{"formula": "[Hf(C5H9NO2)(OH)4(H2O)] dissolved in water", "case": "octahedral, singlet, ligand bound by 1 carboxyl O, protonated at amine N; ligand, in any protonation state: L-prolinate", "xc": "B3LYP-D4/C-PCM with no outer waters", "internuclear distance between the most positively charged H and the O bonded to it [Å]": 0.970, "vibrational ZPE [kJ mol⁻¹]": 577.7, "coordination number of hafnium": 6}
{"formula": "bare Pd(111)", "case": "C atom (in C6H14NSi; bonded to H, N and 2 C; one of 2 alike) of reacted SiH3(NiPr2) (split into C6H14NSi (on Pd) and 3 × H (on Pd)), coverage 0.95 per nm²", "xc": "r2SCAN on r2SCAN+rVV10 geometries", "remark": "other products may be lower; the hole is probably overscreened in this small cell; a charge-transfer final state, so the main line may lie higher", "final-state partial charge on C from Bader analysis, including the charge of the core hole [e]": -0.72, "adsorbate Bader electron gain in the core-hole state (overstates charge transfer)": 0.54}